According to PBEsol, As1 Au1 (P21/m) has a ρ of 12.17 g/cm^3, an average nearest-neighbor distance of 2.637 angstrom, a length of lattice vector a of 4.044 angstrom, a cell length b of 3.555 angstrom, a cell parameter along the c axis of 5.333 angstrom and a lattice angle β of the conventional cell of 104.6 deg.